First-principles data

60°-aligned MoS2 (bottom)/WS2 (top) heterobilayer with stacking order AbA-BaB, sites lettered from the bottom, anions in capitals, strained to a common lattice, in an applied vertical field D/ε0, positive upward, atoms held fixed, steps are vacuum above minus below, without the applied field's own drop
functional: HSE06 on r2SCAN+rVV10 geometries
remark: not checked against measurements
potential step ΔV under a vertical field of -2 V/nm: -1994.6 mV
potential step ΔV under a vertical field of 0 V/nm: 23.5 mV
potential step ΔV under a vertical field of 2 V/nm: 2043.0 mV

SiC (P63mc), 4H polytype, in tension along [10-10], other stresses relaxed
functional: r²SCAN
transverse strain ε_[-12-10] under an applied tensile strain of 1%: -0.2 %
transverse strain ε_[-12-10] under an applied tensile strain of 2.5%: -0.4 %
transverse strain ε_[-12-10] under an applied tensile strain of 5%: -0.8 %
transverse strain ε_[-12-10] under an applied tensile strain of 7.5%: -1.0 %
transverse strain ε_[-12-10] under an applied tensile strain of 10%: -1.2 %
transverse strain ε_[-12-10] under an applied tensile strain of 12.5%: -1.3 %

aqueous cleavage of the Si-O bond of SiF2-O in the ring SiF2O(SiH2O)3 (a cluster model of SiO2) by water (helped by H3PO4), 3 further explicit waters, etchant at 1 mol/L, associative path
functional: r2SCAN-D4/SMD//B3LYP-D4
remark: this method missed its lab check
Gibbs free energy barrier at 25 °C (largest rise from the reactants or any preceding minimum): 47.1 kJ/mol
per-bond log10 TST rate (rate in s⁻¹) for 1 M etchant at T = 25 °C: 4.5

gaseous TiOBr, name: bromooxotitanium
functional: ωB97M-V//ωB97X-D3(BJ)
remark: not checked against measurements
vertical electron affinity EA_v: 1.34 eV
adiabatic electron affinity: 1.47 eV
vertical detachment energy of the anion: 1.57 eV

gas-phase dissociative electron attachment e⁻ + Zr(allyl)Cl3 → ZrCl3 + allyl⁻
functional: PBE0-D3(BJ)//ωB97X-D3(BJ)
remark: not checked against measurements
thermodynamic threshold energy at 0 K: 2.28 eV

bulk Si (Fd-3m) containing Te_Si defects at a site fraction of 0.463% (2.3×10²⁰ cm⁻³), periodic array of neutral dopants, at the undoped r2SCAN lattice, no spin-orbit coupling
functional: TASK on r2SCAN geometries
remark: not checked against measurements; its carriers are neither clearly free nor bound
EV(doped) − EV(undoped) with the host cores aligned: -0.025 eV
VBM spectral weight: 99 %
Te contribution to the valence band maximum: 0.7 %

the reaction Rh(EtCp)(CO)2(g) + 37/4 O2(g) → Rh(s) + 7 CO2(g) + 2 CO(g) + 9/2 H2O(g)
functional: optB88-vdW//rev-vdW-DF2
remark: this method missed its lab check, putting depositions too far uphill
electronic energy of reaction: -36.80 eV
reaction free energy at 200 °C with each gas at 1 bar: -38.65 eV
reaction free energy at 300 °C with each gas at 1 bar: -39.06 eV
reaction free energy at 400 °C with each gas at 1 bar: -39.47 eV

the gas-phase dissociative electron attachment e⁻ + Hguan → CH3CHNC(N(CH3)2)NHCH(CH3)2⁻ + CH3, parent molecule: N,N'-diisopropyl-N'',N''-dimethylguanidine
functional: r2SCAN-D4//ωB97X-D3(BJ)
remark: not checked against measurements
thermodynamic threshold energy at 0 K: 2.87 eV

first transition state for cleavage of the Si–O bond in the SiO2 cluster model Si(OSiH3)F2-OSiH3 by NH2O⁻ in aqueous solution, 3 further explicit waters, etchant at 1 mol/L, associative path; at this point: Si-O forms and H transfer
functional: B3LYP-D4/C-PCM
Si-O bond distance (bond to the leaving group): 1.612 Å
imaginary frequency magnitude: 184 cm⁻¹
internuclear distance of the nascent Si–O bond: 2.349 Å
attack angle relative to the bond to the leaving group: 83 deg

zincblende gallium monoarsenide (F-43m), boron-for-arsenic substitution, charge -2, no free-carrier scattering
functional: HSE06 (partly with r2SCAN force constants) + T-matrix and Boltzmann transport
remark: the same calculation in r2SCAN missed its lab check on dopants that give free carriers; the defect's scattering is probably a little low
defect density required to reduce the lattice thermal conductivity by 10% at 300 K: 2.4e+19 cm^-3
defect density required to reduce the lattice thermal conductivity by 50% at 300 K: 4.6e+20 cm^-3

reaction Mo(Cp)* + O* → Mo* + cyclo[CH(O)CHCHCHCH]* on Mo(110)
functional: harmonic transition-state theory on rev-vdW-DF2
remark: this method missed its lab check on barriers; the saddle has no imaginary mode on a rigid slab; the saddle is only one stage's, and another may be higher; a lower path, on which other bonds change too, may exist; the barrier may be far too high, as the path may not begin at the reactant's lowest pose; DFT didn't follow the whole path
log₁₀(k1/s⁻¹), forward step, per site with θ = 1 for each adsorbed reactant, T = 200 °C: -12.5
log₁₀(k1/s⁻¹), forward step, per site with θ = 1 for each adsorbed reactant, T = 300 °C: -8.2
log₁₀(k1/s⁻¹), forward step, per site with θ = 1 for each adsorbed reactant, T = 400 °C: -5.2
log10 kb (s⁻¹ per site, unit coverages) at 300 °C: 6.8

the gas-phase dissociative ionization e⁻ + CoI(CO) → CoI + CO⁺ + 2 e⁻
functional: PBE0-D3(BJ)//ωB97X-D3(BJ)
remark: not checked against measurements
thermodynamic threshold energy at 0 K: 15.87 eV

gaseous InH(NMe2)2, name: bis(dimethylamido)hydridoindium
functional: binary-encounter-Bethe (BEB) theory on Hartree-Fock orbitals with an ωB97M-V threshold
remark: not checked against measurements
electron-impact ionization rate constant (Maxwellian EEDF, Te = 2 eV): 8e-16 m³/s
electron-impact ionization rate constant (Maxwellian EEDF, Te = 3 eV): 5e-15 m³/s
electron-impact ionization rate constant (Maxwellian EEDF, Te = 5 eV): 2.8e-14 m³/s
electron-impact ionization rate constant (Maxwellian EEDF, Te = 10 eV): 1.4e-13 m³/s

α-cristobalite SiO2(101) surface with 4.9 single silanol groups per nm², Hf atom (in HHfI2O; bonded to O and 2 I, and to 2 O of the surface) of the adsorbed product of the step O-HfI3* + H2O → O-HfI2(OH)* + HI (earlier: HfI4 binds at O-H and loses I as HI), coverage 0.61 per nm²
functional: r2SCAN on r2SCAN+rVV10 geometries
remark: the product may have lower forms
initial-state Bader charge of Hf (no core hole): 2.39 e
Bader atomic charge q(Hf) in the core-hole final state, hole charge counted: 2.35 e
screening electrons gained by the adsorbate with the core hole (Bader count, which overstates charge transfer): 0.28

amorphous InGaZnO4 with 6.9 OH per nm², reaction HfCl4 → HfCl3* + Cl* at a full inhibitor layer of aniline (bound by aniline + OH* → C6H6N* + H2O; 4.3 per nm²), 1.16 nm² cell
functional: r2SCAN+rVV10
remark: not checked against measurements; an unconfirmed saddle; one patch of a glass that a learned potential made; the slab has a lower form
energy of the transition state with respect to the separated reactants: 1.00 eV
energy barrier with respect to the adsorbed state: 1.57 eV
change in transition-state energy due to the inhibitor (inhibited − uninhibited, most favorable site on each): 2.85 eV

near-interface Si dangling bond with three Si back-bonds at HfO2/Si(001), 0.7 Å into the Si from interface 2, the lower (001) face of Si against HfO2, total charge +1, reaction: Si-H + H on an anion → bare Si + H2
functional: HISS
remark: one path at one site in one model; may include a change elsewhere in the stack; the same calculation in HSE06 missed its lab check
energy barrier from the initial state to the transition state: 2.09 eV
reverse barrier: 0.15 eV
reaction energy, ΔE: 1.94 eV